Computed values

tetragonal WSi (#129) was studied in DFT (PBE), where its formation energy per atom equals -0.3 eV/atom.

Within r2SCAN meta-GGA, orthorhombic BaI2·H2O (#62) is found to have a formation energy per atom of -1.6 eV/atom. As measured, it has a formation enthalpy of -219.7 kcal/mol for BaI2(H2O) (298 K).